DFT results

r²SCAN gives Rh3H8 [Pm-3m, no. 221] an ω_ln of 41.8 meV, a defect-free London length λ_L with the r2SCAN functional of 69 nm, a ξ_0 (clean limit, r2SCAN) of 17 nm, a superconducting gap variation over the Fermi surface (r2SCAN) of 43 % and a λ⟨ω²⟩ (r2SCAN) of 5261 meV².
GGA-PBEsol gives ThIrBeSi2 [I4mm, no. 107] an ω_ln of 17.7 meV, a London magnetic penetration depth of the defect-free crystal of 54 nm, a superconducting coherence length in the clean limit of 3182 nm and a λ_ep⟨(ħω)²⟩ of 254 meV².
GGA-PBEsol gives LaCuSi3 [I4mm, no. 107] an ω_ln of 18.0 meV, a London magnetic penetration depth of the defect-free crystal of 45 nm, a superconducting coherence length in the clean limit of 245 nm, a superconducting gap variation over the Fermi surface of 37 % and a λ_ep⟨(ħω)²⟩ of 334 meV².
GGA-PBEsol gives Li2Ti4N5 [P-3m1, no. 164] an ω_ln of 31.2 meV, a London magnetic penetration depth of the defect-free crystal of 61 nm, a superconducting coherence length in the clean limit of 30 nm, a superconducting gap variation over the Fermi surface of 30 % and a λ_ep⟨(ħω)²⟩ of 1200 meV².